Simulation summary

- tetragonal La9Ga4 (space group I4/m, #87): GGA-PBEsol average DOS within approximately ±0.4 eV of the Fermi level 1.082 states/eV per atom
- monoclinic MgGa5 (space group C2/m, #12): HSE average DOS within approximately ±0.4 eV of the Fermi level 0.326 states/eV per atom
- triclinic Pd5S2 (space group P-1, #2), neutral Va_Pd defect (4-fold site), 28-atom cell: HSE average DOS within approximately ±0.4 eV of the Fermi level 0.390 states/eV per atom
- BaZn5 (space group Cmcm): AM05 average DOS within approximately ±0.4 eV of the Fermi level 0.399 states/eV per atom